Calculated properties

[optB88-vdW] CsGeTeS2 (space group P1), on the lattice of CsSnTeS2: theoretical smallest direct gap = 0.987 eV
[HSE06 hybrid DFT] Zn2SSe (space group Pmm2): theoretical smallest direct gap = 2.766 eV
[SG4] ZrS2 (space group R-3m), (0001) biaxial strain, ε = +3%: theoretical smallest direct gap = 1.317 eV
[HSE06 hybrid DFT] YInSe2 (space group R-3m): theoretical smallest direct gap = 2.012 eV